{"formula": "hexagonal YCuH2", "sg": "P-6m2, hexagonal", "xc": "DFT (r2SCAN)", "D_calc [g/cm^3]": 5.04, "cohesive energy of the solid [eV per atom]": 3.38, "total DOS at the Fermi energy [per eV per atom]": 0.252}